r2SCAN gives Al4PBiSb2 in P-4m2 a density ρ of 4.452 g/cm^3, a mean NN distance of 2.590 Å, an a-axis lattice constant of 4.274 Å, a c of 12.07 Å and a mean Bi-site bond distance (CN = 4) of 2.706 Å. PBEsol predicts that Cd3HgSe6Zn2 in No. 1 has a volume per atom of 26.1 Å3/atom. MS2 predicts that zinc-blende SiGe in F-43m (+2.4% uniaxial strain along [001]) has a total energy per atom referenced to zero strain of 4.768 meV per atom and an axial stress under uniaxial loading (tensile positive) of 2.956 GPa. PBEsol predicts that Ge2LuO7Sc in No. 5 has an incompressibility of 138 GPa.